With PBE0@PBE, we obtain for CdZnSn2O6 in R3, no. 146 (ε_biax = +0.75% in the (10-10) plane) a theoretical smallest direct gap of 3.828 eV.

Calculations on PrYAl4 in F-43m, no. 216 (+2% biaxial (001) strain at constant perpendicular cell length) with MACE-MPA-0 (machine-learned potential) yield an energy relative to the unstrained cell of 8.257 meV/atom and a mean in-plane stress, positive in tension of 3.038 GPa.